First-principles data

formula & case & theory & remark & smallest bonded Al–O distance [Å] & d$_{max}$(Al–O) [Å] & interatomic distance of the Al-C bond (substrate to adsorbate) [Å] \\
\hline
bare α-Al2O3(0001) & surface Al atom (bonded to 3 O, and to C of the adsorbate; 0.5 Å above the adsorbate-free surface's top heavy atom) beside reacted ZrCp(NMe2)3 (split into C6H18N3Zr (on Al and O) and C5H5 (on Al)), coverage 0.73 per nm² & r2SCAN+rVV10 & other products may be lower & 1.74 & 1.77 & 2.05 \\